Cr substituting for Ag in delafossite AgInO2 [R-3m] (7.69% Cr) was studied in HSE06, where its computed energy of the lowest unoccupied state relative to the highest occupied state equals 0.116 eV and its total magnetization of the cell equals 5 μ_B.
Within HSE06, CdLi2S4Si [I-4] is found to have an effective mass of electrons of 0.36 m0.